DFT results

α-Al2O3 [R-3c], Ca_Al–Zr_Al pair, in its lowest form at each charge / DD-r²SCAN (remark: not checked against measurements) / relaxation volume at charge +1, Fermi level at the top of the valence band 23.1 Å³ / relaxation volume in charge state +1 with the Fermi level at the conduction band minimum 31.2 Å³
monoclinic HfO2, Lu_Hf–Sn_Hf pair, in its lowest form at each charge / DFT-HSE06 (remark: not checked against measurements) / relaxation volume at charge -1, Fermi level at the top of the valence band 6.1 Å³ / relaxation volume in charge state -1 with the Fermi level at the conduction band minimum 6.0 Å³ / dE_f/dε_∥ ((001) biaxial strain, tension positive, charge state -1, E_F = E_VBM) -90 meV/% / dE_f/dε (uniaxial stress ∥ [100], tensile ε > 0, q = -1, E_F = E_VBM) -72 meV/%